Compound & Symmetry & Case & Theory & Remark & Result \\
\hline
magnesium titanium nitride MgTiN2 & I4_1/amd, tetragonal & - & PET-MAD-S 1.6 (machine-learned potential) & - & c44 186.4 GPa; νH 0.175; isotropic aggregate VP 10.00 km s⁻¹; transverse acoustic velocity vT in polycrystalline form 6.280 km s⁻¹; θD^el 963.6 K \\
Fe6GaCd & P4/mmm & on the lattice of Fe6GaIn & DFT (r2SCAN) & - & c44 110.0 GPa; largest local magnetic moment (spin contribution) 2.795 μB \\
Ga3InP3Sb & P3m1, trigonal & - & BEEF-vdW & - & c44 29.50 GPa; νH 0.253; Vickers hardness (empirical model) 5.199 GPa; isotropic aggregate VP 4.801 km s⁻¹; transverse acoustic velocity vT in polycrystalline form 2.760 km s⁻¹; θD^el 313.2 K \\
intermetallic La2PtNi3 & R-3m, rhombohedral & - & MACE-MPA-0 (machine-learned potential) & - & c44 26.10 GPa; νH 0.372; isotropic aggregate VP 3.743 km s⁻¹; transverse acoustic velocity vT in polycrystalline form 1.688 km s⁻¹; θD^el 217.9 K \\
intermetallic Ti2Ag3 & I4/mmm, tetragonal & - & hybrid DFT (HSE06) & - & c44 53.17 GPa; largest local magnetic moment (spin contribution) 1.011 μB \\
intermetallic TiCu4Al3 & P4/mmm, tetragonal & - & PET-OMat-S (machine-learned potential) & doubtful: it relaxed to a cell whose proportions differ from the given one's by over 8% & c44 79.92 GPa; νH 0.352; isotropic aggregate VP 5.486 km s⁻¹; transverse acoustic velocity vT in polycrystalline form 2.623 km s⁻¹; θD^el 367.7 K \\
molybdenum titanium gallium carbide MoTiGaC & P-3m1, trigonal & - & PET-OMat-S (machine-learned potential) & - & c44 123.8 GPa; νH 0.226; isotropic aggregate VP 6.587 km s⁻¹; transverse acoustic velocity vT in polycrystalline form 3.921 km s⁻¹; θD^el 542.2 K \\
Ca3CdO4 & R-3m & - & SevenNet-0 (machine-learned potential) & - & c44 52.19 GPa; νH 0.278; isotropic aggregate VP 6.517 km s⁻¹; transverse acoustic velocity vT in polycrystalline form 3.614 km s⁻¹; θD^el 497.0 K \\